DFT results

crystal; case; theory; distance between the Ir–Ir neighbours stretched most by the load at 0% strain [Å]; maximum void radius under 0% tensile strain, atomic radii not subtracted [Å]
IrAl Σ3 (112)[1-10] symmetric tilt grain boundary (CsCl-type structure); pulled along its normal at 0 K with the lateral lattice held, 40-site bicrystal 4.2 Å across at its narrowest with boundaries 12 Å apart, 450 eV cutoff, strain counted from the clean bicrystal's length; r2SCAN meta-GGA; 2.73; 1.9